DFT results

PBEsol predicts that SrIrGe3 (I4mm) has a ρ0λ along c of 14.45 10⁻¹⁶ Ω m².